DFT results

When a neutral Se vacancy (4-fold site) in Cu2HfSSe2 (space group P-1) (24-atom supercell, elemental reference states) is calculated with GGA-PBEsol, the defect formation enthalpy ΔH_f is 3.04 eV.
When a substitutional Sn impurity at the Ge site in La5Rh2Ge (space group Fmmm) (substitution level 1/4) is calculated with r²SCAN+SOC, the DOS near E_F (about ±0.4 eV) is 0.866 states/eV per atom.
We ran optB88-vdW on CoNi2InSb (11-20) (space group P-6m2) (slab thickness = 6.2 Å) and found that its DOS near E_F (about ±0.2 eV) is 0.997 states/eV per atom.
When Sb6S4Se2Te3 (space group Cm) is calculated with rVV10, the theoretical bandgap energy is 0.28 eV.
When a neutral Sc vacancy in Mg9LaSc2 (space group C2/m) (36-atom cell, from the pure elements) is calculated with r²SCAN+SOC (remark: doubtful: it includes the strain energy of another functional's geometry), the defect formation enthalpy ΔH_f is 1.83 eV.
We ran HSE12 on Pb5Se2Te3 (100) (space group I4/mmm) (slab thickness = 4.5 Å) and found that its E_vac − E_VBM is 5.20 eV.
When a neutral Y vacancy in YTaN2O (space group Pmc21) (40-atom supercell, elemental reference states) is calculated with r²SCAN+rVV10, the defect formation enthalpy ΔH_f is 10.33 eV.
When K2Rb2CdP2 (space group R3m) is calculated with GGA-PBEsol (remark: doubtful), the one-third of the trace of the high-frequency dielectric tensor is 5.019 and the static refractive index n(0) averaged over directions is 2.240.
When the (010) surface of V3W3Mo2 (space group Immm) (8.7 Å film) is calculated with GGA-PBEsol, the γ_surf is 3.21 J m⁻².
We ran DFT-LDA on a substitutional Sb impurity at the Ca site in Ca2Al2O5 (space group Ima2) (substitution level 1/8) and found that its total spin moment m_s of the cell is 1 μ_B and its maximum local spin moment is 0.748 μ_B.
We ran GGA-PBEsol on a neutral Se vacancy (site 2 of 4) in Ge7S2Se4Te (space group Cm) (42-atom cell) and found that its theoretical energy of the lowest unoccupied state relative to the highest occupied state is 0.000 eV.
We ran r²SCAN+D3(BJ) on a substitutional Cu impurity at the Ag site in AgP3O8 (space group C2/m) (substitution level 1/4) (remark: doubtful: it relaxed to a cell whose proportions differ from the given one's by over 8%) and found that its ΔE_sub is 0.53 eV.